Computed values

CaLaRh4In2 [P-6m2]; DFT-r2SCAN; In 5s orbital occupancy per atom 1.2; occupied In 5s band center relative to the Fermi level -5.95 eV; In 5p orbital occupancy per atom 2.0; occupied In 5p band center relative to the Fermi level -2.70 eV